Calculated properties

* In-Zn-O in the amorphous phase (In:Zn at. ratio 1:2), In atom (bonded to 6 O; 3.44 Å from the defect) at two interstitial H from a split H2 (charge 0; as one H on metal and a hydroxyl; the metals nearest to either H are Zn at 1.6 Å, Zn at 2.4 Å, Zn at 2.4 Å, Zn at 2.5 Å and In at 2.6 Å): r2SCAN (remark: such values missed their lab check, which had only other elements; a learned potential made the glass) ¹¹⁵In NQCC (C_Q) 180 MHz, quadrupolar asymmetry parameter ηQ 0.33
* amorphous InGaZnO_x (In/Ga/Zn molar ratio 10/1/1), In atom (neighbours O at 2.09, 2.12, 2.12, 2.13, 2.25 and 2.46 Å; nearest metal In at 3.10 Å; 2.59 Å from the defect) at interstitial H (charge +1; as a hydroxyl; nearest metals In at 2.5 Å, In at 2.6 Å, In at 2.6 Å, In at 2.8 Å and In at 3.1 Å): r2SCAN (remark: such values missed their lab check, which had only other elements; a learned potential made the glass; includes a lasting rearrangement of the glass) ¹¹⁵In NQCC (C_Q) 221 MHz, quadrupolar asymmetry parameter ηQ 0.27
* In-Ga-O in the amorphous phase (In:Ga at. ratio 2:1), In atom (bonded to 6 O at 2.11 to 2.28 Å), defect-free, melt-quenched sample 7: r2SCAN with semicore states (remark: such values missed their lab check, which had only other elements; a learned potential made the glass; the sign means little, as η is near 1) ¹¹⁵In NQCC (C_Q) 156 MHz
* amorphous InGaZnO_x (In/Ga/Zn molar ratio 5/1/6), In atom (bonded to 6 O; 2.92 Å from the defect) at interstitial H (charge +1; as a hydroxyl; nearest metals Zn at 2.4 Å, Zn at 2.4 Å, In at 2.6 Å, Ga at 2.7 Å and In at 2.9 Å): HSE06 on r2SCAN geometries (remark: such values missed their lab check, which had only other elements; a learned potential made the glass; the sign means little, as η is near 1) ¹¹⁵In NQCC (C_Q) 134 MHz
* amorphous InGaZnO_x (In/Ga/Zn molar ratio 3/2/1), In atom (bonded to 7 O; 3.92 Å from the defect) at interstitial H (charge -1; as a hydroxyl; nearest metals In at 2.4 Å, Zn at 2.4 Å, In at 2.5 Å, Ga at 2.6 Å and In at 3.1 Å): r2SCAN (remark: such values missed their lab check, which had only other elements; a learned potential made the glass; metals trap two of the electrons, and in HSE06 such forms are almost never as stable as charge +1) ¹¹⁵In NQCC (C_Q) 170 MHz, quadrupolar asymmetry parameter ηQ 0.71
* In-Zn-O in the amorphous phase (In:Zn at. ratio 2:1), In atom (bonded to 6 O; 2.62 Å from the defect) at an O vacancy (charge +2; the missing O was bonded to 4 In; nearest metals In at 2.1 Å, In at 2.3 Å, In at 2.5 Å, In at 2.6 Å and In at 3.3 Å): r2SCAN (remark: such values missed their lab check, which had only other elements; a learned potential made the glass) ¹¹⁵In NQCC (C_Q) -211 MHz, quadrupolar asymmetry parameter ηQ 0.75
* amorphous In-Ga-Zn oxide (In:Ga:Zn = 3:1:1), In atom (neighbours O at 2.10, 2.21, 2.23, 2.35 and 2.40 Å; H at 1.81 Å; nearest metal Zn at 2.95 Å; 1.81 Å from the defect) at an O vacancy with one H 2.2 Å away (charge -1; as H on metal; the missing O was bonded to 2 In and 1 Zn; the metals nearest to the vacant site are In at 1.6 Å, Zn at 1.7 Å, In at 2.4 Å, Ga at 3.3 Å and In at 3.5 Å): HSE06 on r2SCAN geometries (remark: such values missed their lab check, which had only other elements; a learned potential made the glass; it may ionize in a larger cell; metals trap two of the electrons, and in HSE06 such forms are almost never as stable as charge +1) ¹¹⁵In NQCC (C_Q) -366 MHz, quadrupolar asymmetry parameter ηQ 0.43
* amorphous InGaZnO_x (In/Ga/Zn molar ratio 3/1/2), In atom (bonded to 5 O and 1 H; to 6 O without the defect; 2.04 Å from the defect) at an O vacancy holding one H (charge +1; as H on metal; the missing O was bonded to 1 In and 2 Zn; nearest metals Zn at 1.9 Å, Zn at 2.0 Å, In at 2.1 Å, In at 3.3 Å and Ga at 3.4 Å): r2SCAN (remark: such values missed their lab check, which had only other elements; a learned potential made the glass; the sign means little, as η is near 1) ¹¹⁵In NQCC (C_Q) 49 MHz, quadrupolar asymmetry parameter ηQ 0.99
* In-Ga-O in the amorphous phase (In:Ga at. ratio 3:1), In atom (bonded to 5 O; to 6 O without the defect; 2.20 Å from the defect) at an O vacancy (charge 0; the missing O was bonded to 4 In; nearest metals In at 1.5 Å, In at 2.2 Å, In at 2.2 Å, In at 2.5 Å and In at 3.7 Å): HSE06 on r2SCAN geometries (remark: such values missed their lab check, which had only other elements; a learned potential made the glass) ¹¹⁵In NQCC (C_Q) -150 MHz
* amorphous In-Ga-Zn oxide (In:Ga:Zn = 2:3:1), In atom (bonded to 6 O; 3.78 Å from the defect) at an O vacancy holding one H (charge +1; as H on metal; the missing O was bonded to 2 In and 2 Ga; nearest metals In at 2.1 Å, Ga at 2.2 Å, Ga at 2.4 Å, In at 2.5 Å and Zn at 2.9 Å): r2SCAN (remark: such values missed their lab check, which had only other elements; a learned potential made the glass) ¹¹⁵In NQCC (C_Q) -132 MHz, quadrupolar asymmetry parameter ηQ 0.57
* In2O3 with an amorphous structure, In atom (bonded to 6 O; to 5 O without the defect; 3.42 Å from the defect) at an O vacancy holding two H (charge +2; as one H on metal and a hydroxyl; the missing O was bonded to 3 In; nearest metals In at 2.2 Å, In at 2.3 Å, In at 2.4 Å, In at 3.2 Å and In at 3.2 Å): HSE06 on r2SCAN geometries (remark: such values missed their lab check, which had only other elements; a learned potential made the glass) ¹¹⁵In NQCC (C_Q) 301 MHz
* In-Ga-O in the amorphous phase (In:Ga at. ratio 1:1), In atom (bonded to 6 O; 3.99 Å from the defect) at an O vacancy (charge +2; the missing O was bonded to 3 In and 1 Ga; nearest metals In at 2.1 Å, Ga at 2.2 Å, In at 2.3 Å, In at 2.6 Å and Ga at 3.4 Å): r2SCAN (remark: such values missed their lab check, which had only other elements; a learned potential made the glass) ¹¹⁵In NQCC (C_Q) 283 MHz, quadrupolar asymmetry parameter ηQ 0.81
* amorphous In-Zn oxide (In:Zn = 1:1), In atom (bonded to 6 O; 3.35 Å from the defect) at interstitial H (charge -1; as a hydroxyl; nearest metals Zn at 2.4 Å, Zn at 2.5 Å, Zn at 2.6 Å, Zn at 2.8 Å and In at 3.3 Å): HSE06 on r2SCAN geometries (remark: such values missed their lab check, which had only other elements; a learned potential made the glass; it may ionize in a larger cell; metals trap two of the electrons, and in HSE06 such forms are almost never as stable as charge +1) ¹¹⁵In NQCC (C_Q) -187 MHz
* amorphous InGaZnO_x (In/Ga/Zn molar ratio 2/1/2), In atom (bonded to 4 O; to 5 O without the defect; 2.44 Å from the defect) at an O vacancy (charge +2; the missing O was bonded to 2 In, 1 Ga and 1 Zn; nearest metals Ga at 2.1 Å, Zn at 2.4 Å, In at 2.4 Å, In at 2.7 Å and Ga at 3.0 Å): r2SCAN (remark: such values missed their lab check, which had only other elements; a learned potential made the glass; includes a lasting rearrangement of the glass) ¹¹⁵In NQCC (C_Q) 230 MHz, quadrupolar asymmetry parameter ηQ 0.83
* In-Zn-O in the amorphous phase (In:Zn at. ratio 5:1), In atom (bonded to 6 O; 2.55 Å from the defect) at interstitial H (charge +1; as a hydroxyl; nearest metals In at 2.4 Å, In at 2.6 Å, Zn at 2.8 Å, In at 2.8 Å and In at 2.8 Å): LAK on r2SCAN geometries (remark: such values missed their lab check, which had only other elements; a learned potential made the glass; the sign means little, as η is near 1) ¹¹⁵In NQCC (C_Q) -300 MHz
* amorphous InGaZnO_x (In/Ga/Zn molar ratio 4/2/3), In atom (bonded to 6 O; 3.71 Å from the defect) at an O vacancy with one H 3.5 Å away (charge -1; as H on metal; the missing O was bonded to 3 In and 1 Zn; the metals nearest to the vacant site are In at 1.9 Å, In at 2.2 Å, In at 2.2 Å, In at 2.4 Å and Zn at 2.9 Å): LAK on r2SCAN geometries (remark: such values missed their lab check, which had only other elements; a learned potential made the glass; it may ionize in a larger cell; metals trap two of the electrons, and in HSE06 such forms are almost never as stable as charge +1) ¹¹⁵In NQCC (C_Q) 62 MHz